Calculated properties

According to ωB97M-V//r2SCAN+rVV10, α-cristobalite SiO₂(101) (4.9 single silanols per nm²) with adsorbed CF₄ (molecular adsorption, coverage 0.61 nm⁻²) (remark: the same calculation in r2SCAN+rVV10 missed its lab check) has an E_ads (negative for stable adsorption) of -0.23 eV.
At the ωB97M-V//PBE0-D3(BJ) level, the gas-phase reaction cyclo[CH2CH2CH2CH2CHCH] → chd + H2 (chd: 1,3-cyclohexadiene) (remark: not checked against measurements) shows an enthalpy of reaction at 298 K of 118.2 kJ mol⁻¹.
At the r2SCAN level, a-In-Ga-Zn-O (In:Ga:Zn = 2:3:1) containing an O_i defect (site forming a peroxide in charge state 0, one O bonded to Ga (1.97 Å) and two In (2.33 and 2.58 Å), the other to two In (2.29 and 2.43 Å)) (remark: a learned potential made the glass; not checked against measurements, and a related check on crystals missed; a single hole may be bound too weakly; one site in one model) shows a trap depth Ec − Et (−1/0) of 0.90 eV, a trap depth Ec − Et (−2/−1) of 1.24 eV, a trap level Et − Ev (−1/0) of 0.80 eV and a trap level Et − Ev (−2/−1) of 0.46 eV.
According to ωB97M-V//r2SCAN+rVV10, acetic acid adsorbed on Si0.5Ge0.5(100), with OH on each dimer's Si and H on its Ge, on alternate sides of the row (coverage 0.82 per nm², reacted: 1 of its O on 1 Si, 1 of its C on 1 Ge, inserted into a surface bond, and in the surface 1 Ge-Si bond opened) (remark: not checked against measurements; one random arrangement of the alloy; other products may be lower) has a ΔE_ads, reactive, from the gas phase (exothermic < 0) of -1.22 eV.
According to DD-r2SCAN, interstitial N next to interstitial N in wurtzite GaN (space group P63mc) (in its lowest form at each charge) (remark: not checked against measurements) has a minimum principal component of the elastic dipole tensor for q = 0 (positive = expansive) of 16.0 eV, a P2 (q = 0), elastic dipole tensor eigenvalue with P1 ≤ P2 ≤ P3 (positive for expansion) of 24.0 eV and an elastic dipole tensor, max. principal value (q = 0, > 0 for expansion) of 34.3 eV.
At the r2SCAN level, an O atom (bonded to 1 In and 2 Ga; 3.97 Å from the defect) at an O vacancy holding two H (charge +2; as one H on metal and a hydroxyl; the missing O was bonded to 1 Ga and 3 Zn; nearest metals Ga at 1.7 Å, Zn at 2.1 Å, Zn at 2.2 Å, Zn at 2.7 Å and Ga at 3.0 Å) in amorphous indium gallium zinc oxide with an atomic ratio of In:Ga:Zn = 1:3:2 (remark: such values missed their lab check; a learned potential made the glass; includes a lasting rearrangement of the glass) shows a ¹⁷O C_Q of 5.75 MHz and a quadrupolar asymmetry of 0.33.
At the r2SCAN level, a Ga atom (bonded to 4 O and 1 H; to 5 O without the defect; 1.86 Å from the defect) at interstitial H (charge -1; as H on metal; nearest metals Zn at 1.7 Å, Ga at 1.9 Å, Zn at 2.6 Å, Ga at 2.9 Å and In at 3.0 Å) in amorphous indium gallium zinc oxide with an atomic ratio of In:Ga:Zn = 1:2:1 (remark: such values missed their lab check; a learned potential made the glass; usually not the lowest form at this charge; includes a lasting rearrangement of the glass) shows a NQCC C_Q for Ga-71 of 19.7 MHz and a quadrupolar asymmetry of 0.55.
According to r2SCAN, an O atom (bonded to 1 In and 2 Ga; 3.26 Å from the defect) at interstitial H (charge -1; as a hydroxyl; nearest metals Ga at 2.4 Å, Zn at 2.5 Å, Zn at 2.5 Å, In at 2.6 Å and In at 3.1 Å) in low-density a-InGaZnO₄ (ρ = 5.24 g/cm³) (remark: not checked against measurements; a learned potential made the glass; metals trap two of the electrons, and in HSE06 such forms are almost never as stable as charge +1; includes a lasting rearrangement of the glass; without the cell's charged background, about 0.2 eV higher per unit of positive charge; with the core hole its sign may differ) has an O 1s binding energy shift without final-state effects, relative to the O average in the defect-free film of 0.25 eV and an initial-state O 1s core-level shift (CLS) from the same atom's binding energy in the pristine structure of -0.09 eV.
According to CCSD(T)//ωB97X-D3(BJ), the gas-phase dissociative electron attachment e⁻ + Rh(NMe2) → Rh⁻ + NMe2 (remark: not checked against measurements; an atom's spin-orbit lowering may be too small) has an Eth (thermochemical, 0 K) of 1.12 eV.
At the RPBE level, Al migration by the vacancy mechanism in Nb (space group Im-3m) (path: the lowest for long-range travel, on Nb's site, paired with a vacancy of Nb) (remark: a rival form or path lies close; an unconfirmed saddle; the same calculation in PBEsol missed its lab check) shows an activation volume for migration (positive when the barrier increases with pressure) of 1.8 Å^3, a strain derivative of the migration barrier for biaxial strain in the (110) plane (tensile positive), minimum over orientations of -51 meV/%, a dE_m/dε for in-plane biaxial strain, (110) plane (ε > 0 in tension, max. over orientations) of 33 meV/% and a slope of the hopping barrier versus tensile strain for uniaxial loading along [100] of -5 meV/%.
According to rev-vdW-DF2, the AsF₅ crystal (molecular crystal, space group P63/mmc, Z = 2 in the primitive cell) (remark: this method missed its lab check on differences between like compounds; this functional's sublimation energies depend on the pseudopotentials) has a static energy of sublimation ΔE_sub, phonons and molecular vibrations excluded of 34.7 kJ mol⁻¹, a molar sublimation enthalpy Δ_subH_m(298 K) of 29.7 kJ mol⁻¹, a cohesive energy of the crystal relative to unrelaxed molecules of 35.1 kJ mol⁻¹ and a ΔE_intra (crystal conformation → relaxed gas-phase conformation) of -0.5 kJ mol⁻¹.
At the a collision-limit estimate on ωB97M(2)//PBE0-D3(BJ) with Lindemann falloff level, the gas-phase reaction Zn(N(CH3)2)(C2H5) → Zn(N(CH3)2) + C2H5 (remark: not checked against measurements) shows a decadic logarithm of the maximum rate coefficient in s⁻¹ at 300 °C in 100 Pa of N₂ of -8.0.
At the optB88-vdW//rev-vdW-DF2 level, the reaction MoF* → Mo* + F* on Mo/Si-terminated tetragonal MoSi2(110) (remark: the same calculation in rev-vdW-DF2 missed its lab check) shows an activation energy from the adsorbed reactant of 0.92 eV.
According to PBEsol, rutile TiO2 ((110) film strained 50% of the way to the lattice of RuO2, space group Cmm2, the ideal rutile cell's axes a ≤ b) (remark: not checked against measurements; functionals disagree on how polar it is; the cell is polar, so this may be a frozen ferroelectric's response; undoped rutile TiO2 comes out much too soft) has an ionic polarization calculated from formal charges of 21.7 μC cm⁻².
According to r2SCAN, adsorbed atomic Ca on the Si-terminated surface of (0001)-oriented R3̄m CaSi₂ (lowest-energy termination, no surface reconstruction) (remark: this method missed its lab check on pure metals' adatoms; this ideal face wouldn't be stable in equilibrium) has a saddle-point energy for migration relative to the initial site of 0.40 eV.
At the CCSD(T)//ωB97X-D3(BJ) level, gaseous BH(OH2) (name: aquahydridoboron) (remark: not checked against measurements; a structure keeps a stray imaginary mode; the neutral has a lower form; more diffuse functions might bind the anion more) shows an EA (adiabatic, anion made up of loosely associated fragments) of 3.59 eV.
According to r2SCAN+rVV10, Hf(OEt)4 adsorbed on Si(100)-(2×1), with one Cl on each dimer atom (coverage 0.42 per nm², intact) (remark: at best metastable, as a reacted form is lower in r2SCAN+rVV10) has a slab deformation energy of 0.01 eV, an adsorbate strain energy (distortion/interaction analysis) of 0.04 eV, an interaction energy of the deformed adsorbate and surface of -0.72 eV and a change in nonlocal dispersion energy on adsorption of -0.51 eV.
At the ωB97M-V//ωB97X-D3(BJ) level, the gas-phase dissociation ZnMe2(NCMe)⁻ → ZnMe(NCMe) + CH3⁻ (NCMe: acetonitrile) (remark: not checked against measurements; the ion is at best metastable; a dipole-bound anion wouldn't show in this basis) shows a dissociation energy at 0 K of 2.96 eV.
According to r2SCAN + a Boltzmann size-effect model, Ag₂AlLi (space group Fm3̄m) (monocrystalline with (001) top facet, current flow in the plane of that facet and normal to [110], zero surface specularity) (remark: not checked against measurements; its bulk resistivity comes from a calculation that missed its lab check) has a line resistivity at 295 K (5 nm CD, aspect ratio 1) of 23.1 μΩ-cm, a line resistivity at 295 K (10 nm CD, aspect ratio 1) of 13.8 μΩ-cm and a line resistivity at 295 K (20 nm CD, aspect ratio 1) of 9.09 μΩ-cm.
At the PBEsol on HSE06 geometries level, a pair made of a C atom occupying an O lattice site and interstitial H in alpha-aluminum(III) oxide (charge 0, spin 1/2, about C1 symmetry, nucleus: O with 4 Al at 1.84 to 2.04 Å, 2.59 Å from the atom with the most spin) shows a ¹⁷O Fermi contact term of -20.5 MHz, an electron–nuclear dipolar coupling constant T for ¹⁷O (A∥ = A_iso + 2T) of -7.64 MHz, a ¹⁷O CQ of 2.03 MHz and a Voronoi spin population of the atom of 0.047 electrons.
According to ωB97M-V//PBE0-D3(BJ), the gas-phase reaction [SnEt2]2 → 2 SnEt2 has a dissociation enthalpy at 298 K of 124.7 kJ mol⁻¹, a reaction Gibbs free energy at 298 K and 1 bar of 72 kJ mol⁻¹, a reaction Gibbs free energy at 500 K and 1 bar of 34 kJ mol⁻¹ and a reaction Gibbs free energy at 700 K and 1 bar of -4 kJ mol⁻¹.
According to r2SCAN ΔSCF on r2SCAN+rVV10 geometries, an O atom (bonded to H and C, and to Mg of the surface) of intact adsorbed HCOOH on MgO(100) (clean surface) (at a coverage of 0.71/nm²) (remark: not checked against measurements; at best metastable, as a reacted form is lower) has an O 1s binding energy shift relative to O bonded to H and C in gas-phase HCOOH of -3.56 eV, an initial-state part of the O 1s shift (relative to O bonded to H and C in gaseous HCOOH) of -1.94 eV and a final-state (screening) part of the O 1s shift (relative to O bonded to H and C in gaseous HCOOH) of -1.62 eV.
According to LAK + Landauer transport, the Σ7 (21-30)[0001] symmetric tilt grain boundary in hcp Re (remark: the same calculation in r2SCAN missed its lab check) has a RA product of 1.28 fΩ m², a mean electron reflection probability of 56.7 % and a Landauer conductance per unit cross-sectional area of 0.4438 ×10¹⁵ S/m².
According to optB88-vdW//r2SCAN+rVV10, MoO2Cl2 adsorbed on a full inhibitor layer of acetic acid (bound by AcOH → C2H3O2* + ½ H2; 7.4 per nm²), less one molecule per cell, on bare W(110) surface (1.48 nm² periodic slab model) (remark: not checked against measurements; the inhibitors move aside, over an unknown barrier) has an energy change on adsorption of the intact molecule (negative if bound) of -1.19 eV.
At the r2SCAN+rVV10 level, the reaction C4H10O3P* + H2O → BuPO3H2 + OH* at a full inhibitor layer of butylphosphonic acid (bound by BuPO3H2 + OH* → PC4H10O3* + H2O; 4.7 per nm²) on a-Ta₂O₅ with a surface OH coverage of 4.7 per nm² (1.27 nm² periodic slab model) (remark: this method missed its lab check on layers' densities and losses; one patch of a glass that a learned potential made; the reference surface relaxed to a lower form; the slab has a lower form) shows a reaction energy to the adsorbed products, relative to the separated reactants of -0.45 eV, a net reaction energy with reactants and products at infinite separation of 1.46 eV and a desorption energy of the gaseous by-product of 1.91 eV.
At the r2SCAN on r2SCAN+rVV10 geometries level, the reaction Si-N + HF → Si-F + H-N of one molecule with one Si-N bond in a-Si₃N₄ (a single typical 1.75 Å bond between the attacked Si (bound to 4 N) and the leaving N (bound to 3 Si, angles to the bond 113° and 123°)) (remark: the same calculation in r2SCAN+rVV10 missed its lab check on reaction energies; a learned potential made the glass; other bonds change too; the molecule splits at another bond first; the attacked bond doesn't fully break) shows a ΔE_rxn (vs. free molecule + empty glass, negative = favourable) of 0.03 eV.
At the binary-encounter-Bethe (BEB) theory on Hartree-Fock orbitals with an ωB97M-V threshold level, gaseous Al(OH)2 (name: dihydroxoaluminium) (remark: not checked against measurements) shows a total electron-impact ionization cross section at the peak of 6.32 Å² and an electron energy at the ionization cross section maximum of 80 eV.
According to r2SCAN+rVV10, an unsupported (111) nanosheet comprising 5 cationic layers of m-Hf₀.₅Zr₀.₅O₂ (P21/c) (alternating Hf and Zr planes, -3% biaxial strain, clean surfaces) (remark: not checked against measurements) has a bond length averaged over cation layer 1 counting inward from the surface with the higher vacuum level E_vac of 2.094 Å, a bond length averaged over cation layer 2 counting inward from the surface with the higher vacuum level E_vac of 2.110 Å, a bond length averaged over cation layer 3 counting inward from the surface with the higher vacuum level E_vac of 2.111 Å, a bond length averaged over cation layer 4 counting inward from the surface with the higher vacuum level E_vac of 2.110 Å and a bond length averaged over cation layer 5 counting inward from the surface with the higher vacuum level E_vac of 2.096 Å.
At the PBEsol + Landauer transport level, the Σ11 (113) symmetric tilt grain boundary about the [11̄0] axis in fluorite CoSi₂, with Mn substituting for Co (2.13 solute atoms/nm²) (remark: the same calculation in r2SCAN missed its lab check on pure metals' clean boundaries; the functionals differ widely on the added resistance; what a magnetic solute adds depends strongly on the functional; the functionals differ on the solute's moment; may not be converged) shows an impurity-induced excess boundary resistance (resistance × area) of 0.1 fΩ m², a RA product of 1.97 fΩ m², a mean electron reflection probability of 61.5 % and a Landauer conductance per unit cross-sectional area of 0.3120 ×10¹⁵ S/m².
According to B2GP-PLYP-D3(BJ)//ωB97X-D3(BJ), gaseous XeF4 (name: xenon tetrafluoride) (remark: not checked against measurements) has a VIE of 12.85 eV, an adiabatic ionization energy of 12.66 eV, an electron affinity at the fixed neutral geometry of 1.42 eV, an adiabatic electron affinity of 3.35 eV and an anion VDE of 5.31 eV.
According to harmonic transition-state theory on RPBE//rev-vdW-DF2, the reaction Ru(cymene)(chd)* → Ru(cyclo[C(CH(CH3)2)CHCHC(CH2)CHCH])(chd)* + H* on Ru(0001) precovered with 5.7 NH per nm² (1.59 nm² cell, chd: 1,3-cyclohexadiene, cymene: p-cymene) (remark: any barrier to entering the layer is left out; may be too fast, as any rise to the separated fragments isn't counted) has a log10 of the reactive sticking coefficient at 300 °C, neglecting site blocking by the layer of -25.7.
At the ωB97M-V/SMD//B3LYP-D4 level, aqueous Si(OH)3-C≡CH (starting species, no attack yet on the dash-marked bond) shows a Wiberg index of the scissile Si–C bond to the leaving group of 0.73, a q_IAO(central Si) of 1.88 e, an IAO charge q(C) of the leaving atom of -0.52 e, a highest occupied MO energy of -10.763 eV and a LUMO energy level (E_LUMO, potentially a diffuse state) of 0.729 eV.